compound, system, functional, ground-state QTAIM charge of Hf [e], "Bader charge on Hf in the core-hole state, including the charge of the hole [e]", range of initial-state Hf 4f7/2 core-level shifts among like atoms (max − min) [eV]
"hydroxylated monoclinic HfO2(-111), with 2.3 terminal OH and 2.3 bridging OH per nm²", "surface Hf atom (bonded to 6 O, and to F of the adsorbate; 1.8 Å below the adsorbate-free surface's top heavy atom; one of 2 alike) beside intact adsorbed TiF4, coverage 0.76 per nm²", r²SCAN on r²SCAN+rVV10 geometries, 2.67, 2.82, 0.06